First-principles data

formula  case  functional  remark  result
pristine Ir(111)  surface Ir atom (bonded to 9 Ir, and to Cl of the adsorbate; level with the adsorbate-free surface's top heavy atom; one of 3 alike) beside the adsorbed product of the step TiCl4 → TiCl3* + Cl*, surface coverage 0.98 nm⁻²  r²SCAN ΔSCF on r²SCAN+rVV10 geometries  its lab check passed, but had no case like this; the product may have lower forms  binding energy of the Ir 4f7/2 photoemission line (zero at the Fermi level, calibrated using one measured line) 60.43 eV; Ir 4f7/2 binding energy shift relative to the substrate peak -0.38 eV; Ir 4f7/2 XPS shift due to initial-state effects, measured from the substrate's own peak -0.37 eV; core-hole screening contribution to the Ir 4f7/2 BE shift relative to the substrate signal -0.01 eV
single Si adatom on Si(100)-(2×1), with one Cl on each dimer atom  -  r²SCAN+rVV10  not checked against measurements; a lower site may have been missed; the adatom is metastable, as it's lower once it enters or rearranges the surface  ΔE_ads from the free atom (negative = exothermic) -2.082 eV